Computed values

We ran PBE on Fe3Co5B4 (space group Amm2) ([010] axis strained uniaxially by +1%) and found that its DOS within ~0.4 eV of E_F is 0.893 states/eV per atom, its spin polarization near the Fermi level is -38.95 %, its largest atomic spin magnetic moment is 2.144 μB, its energy relative to the unstrained structure is 0.423 meV per atom and its σ_uniaxial (tensile > 0) is 2.035 GPa.
We ran rev-vdW-DF2 on FeP (space group Pnma) (at the lattice parameters of FeAs) and found that its DOS within ~0.4 eV of E_F is 0.621 states/eV per atom and its largest atomic spin magnetic moment is 1.075 μB. Measurements on unstrained FeP (Pnma) find an ordered moment of 0.37 μB (for Fe, 4.2 K, Fe II site).
We ran PBE on Co2Cu (space group P-3m1) and found that its DOS within ~0.4 eV of E_F is 0.863 states/eV per atom, its spin polarization near the Fermi level is -58.43 % and its largest atomic spin magnetic moment is 1.673 μB.
When MoFe2Al (space group I4/mmm) (-1.5% biaxial strain parallel to (001)) is calculated with PBE, the DOS within ~0.4 eV of E_F is 0.697 states/eV per atom, the largest atomic spin magnetic moment is 1.143 μB, the energy relative to the unstrained structure is 6.625 meV per atom and the average of the two in-plane principal stresses (tension taken as positive) is -5.228 GPa.
We ran PBEsol on WMo3N4 (space group P63mc) ((0001) in-plane biaxial strain of +2%, no out-of-plane cell relaxation) and found that its DOS within ~0.4 eV of E_F is 0.401 states/eV per atom, its energy relative to the unstrained structure is 18.70 meV per atom and its average of the two in-plane principal stresses (tension taken as positive) is 14.27 GPa.
When Si11C (space group Pm) (-1% biaxial strain parallel to (001)) is calculated with r2SCAN, the DOS within ~0.4 eV of E_F is 0.047 states/eV per atom, the energy relative to the unstrained structure is 2.889 meV per atom and the average of the two in-plane principal stresses (tension taken as positive) is -2.519 GPa.
When VWO5 (space group Pmm2) is calculated with PBE, the DOS within ~0.4 eV of E_F is 0.244 states/eV per atom, the spin polarization near the Fermi level is 22.41 % and the largest atomic spin magnetic moment is 0.568 μB.
When Sr2FeO3Cl (space group P4/nmm) ([110] axis strained uniaxially by +3%) is calculated with PBEsol (remark: doubtful), the DOS within ~0.4 eV of E_F is 0.264 states/eV per atom and the spin polarization near the Fermi level is -53.96 %.